formula	symmetry	system	measured	functional	result
ErHg2	P6/mmm	(10-11) surface	-	r²SCAN	work function 3.8 eV
NiNb2O6	No. 14	-	NiNb2O6 (columbite, Pbcn): static permittivity 22.6 (ceramic, microwave frequency)	r²SCAN+U, with HSE06's ε∞	static dielectric constant 29